DFT results

1. CsCl-type CoSi (Pm-3m), +6.75% shear strain between [001] and [110]: r2SCAN+rVV10 magnetic moment 0.46 μB per atom
2. NaMoTl2F6 (Fm-3m), +1% biaxial strain in the (111) plane: GGA-PBEsol (remark: without LO-TO splitting) highest zone-center phonon 522 cm⁻¹
3. Ga7Hf (Fm-3m): HSE (remark: without LO-TO splitting) highest zone-center phonon 194 cm⁻¹
4. CdPb3Te4 (Pmmm), +2% biaxial strain in the (001) plane: GFN1-xTB (tight binding) lowest optical phonon at the zone centre (negative if imaginary) -41.40 cm⁻¹
5. SnY3As4 (Pm-3m): GGA-PBEsol volume 24.0 Å³ per atom
6. SnGePb4 (P3m1): vdW-DF3-opt2 volume 37.4 Å³ per atom
7. AgBa4As (P2/m): r2SCAN+SOC density of states within about 0.2 eV of the Fermi level 0.868 states/eV per atom
8. Cu2MgSiTe4 (I-42m): HSE lowest optical phonon at the zone centre (negative if imaginary) 50.79 cm⁻¹
9. MoTaNb4 (P-3m1): r2SCAN+SOC volume 17.5 Å³ per atom
10. ZrScRh10 (C2/m), -2.25% uniaxial strain along [100], other dimensions held: GGA-PBEsol lowest optical phonon at the zone centre (negative if imaginary) 97.14 cm⁻¹
11. HfRb2Cl4Br2 (I4/mmm): GGA-PBEsol (remark: without LO-TO splitting) highest zone-center phonon 312 cm⁻¹
12. Cu3YP (P4mm): PET-OMat-S (machine-learned potential) formation energy -0.51 eV per atom
13. SnMgPAs (I212121): DFT-LDA volume 25.5 Å³ per atom
14. Zr2AuC (P63/mmc): GGA-PBEsol volume 16.5 Å³ per atom
15. PtRh4 (I4/m): AM05 calculated band gap 0.00 eV
16. chalcopyrite SnZnP2 (I-42d): CAM-B3LYP+SOC calculated smallest direct gap 4.054 eV; vs experiment: band gap = 1.45 eV (chalcopyrite, 300 K, direct, undoped)
17. Ga3In2P5 (R3m): GGA-PBEsol lowest optical phonon at the zone centre (negative if imaginary) 42.97 cm⁻¹, mean lattice thermal conductivity at 300 K 27.71 W/(m K), lattice thermal conductivity across the c axis at 300 K 31.20 W/(m K), mean lattice thermal conductivity at 300 K with a single isotope of each element 28.56 W/(m K)
18. LiMgH3 (R3c): HSE formation energy -0.30 eV per atom
19. Sn6PdCuBa2 (Amm2): GGA-PBEsol longitudinal speed of sound in a polycrystal 3.661 km/s, transverse speed of sound in a polycrystal 1.988 km/s, elastic Debye temperature 222.3 K
20. Ta3Nb2 (I4/mmm): r²SCAN resistivity from phonons at 300 K (in the basal plane) 17.25 μΩ cm, resistivity from phonons at 300 K (along c) 19.95 μΩ cm, electron-phonon coupling constant λ 1.166, electrons' mean free path at 300 K 2.724 nm
21. In2ScKI5Cl (P1): HSE formation energy -1.27 eV per atom
22. AuTiB (P-3m1): GGA-PBEsol phonon-limited resistivity at 300 K 35.3 μΩ cm
23. Mo2SSe2Te (R3m), +1.2% biaxial strain in the (0001) plane: HSE06+D3(BJ) calculated band gap 0.59 eV
24. Hg3Zn3S5Se (P3m1): r²SCAN density 6.194 g/cm³, mean distance to the nearest neighbour 2.398 Å, lattice constant a 4.012 Å, mean distance from the Hg site to its 4 nearest neighbours 2.547 Å